DFT results

vdW-DF-C09 gives a (110)-oriented surface of ScYN₂ [P4/mmm, no. 123] (9.4 Å thick film) (remark: doubtful: it includes the strain energy of another functional's geometry) a specific surface energy of 1.32 J m⁻². PW91 predicts that a (001)-oriented surface of fcc In (21.6 Å thick film) (remark: doubtful: it includes the strain energy of another functional's geometry) has a specific surface energy of 0.26 J m⁻². Measurements on In (I4/mmm) find a mean surface energy of 0.63 J/m² (generally measured just below melting point). Stillinger-Weber (force field) predicts that a (11-20)-oriented surface of ordered Cd₀.₅Zn₀.₅S [R3m, no. 160] (7.9 Å thick film) has a specific surface energy of 1.01 J m⁻². PBEsol gives a (100)-oriented surface of ZrTiCoSi₂ [I-4m2, no. 119] (3.8 Å thick film) a specific surface energy of 1.90 J m⁻². WC predicts that a (001)-oriented surface of Mg₂Ag [I4/mmm, no. 139] (15.1 Å thick film) (remark: doubtful: it includes the strain energy of another functional's geometry) has a specific surface energy of 0.75 J m⁻². PET-OMAD-S (machine-learned potential) gives a (101)-oriented surface of white tin (Sn) (14.2 Å thick film) a specific surface energy of 0.45 J m⁻². As measured, Sn (I41/amd) has a mean surface energy of 0.685 J/m² (at the melting point). r2SCAN+D3(BJ) gives a (11-20)-oriented surface of ordered Cd₀.₂₅Zn₀.₇₅O [P3m1, no. 156] (6.7 Å thick film) (remark: doubtful: it includes the strain energy of another functional's geometry) a specific surface energy of 1.06 J m⁻². PBEsol gives the (101) surface of YTi2S4I [P4/mmm] (12.4 Å film) a specific surface energy of 0.30 J m⁻².